Computed values

Crystal; System; Theory; Remark; Energy relative to the polar Pca21 film [meV per formula unit]
La-doped tetragonal (P42/nmc) ZrO2 with La on 6.25% of cation sites and compensating vacancies on 1.56% of O sites; clamped to the polar phase's (001) plane at 0% biaxial strain, in its own lowest orientation, one quasi-random Zr30La2O63 cell; r²SCAN+rVV10; this method missed its lab check; 6.2
polar o-HfO2 with 6.25% of the cations replaced by Gd and 1.56% of the O sites left vacant as compensation; clamped to the polar phase's (001) plane at -1% biaxial strain, in its own lowest orientation, one quasi-random Hf30Gd2O63 cell; DFT-PBEsol; not checked against measurements; 0.0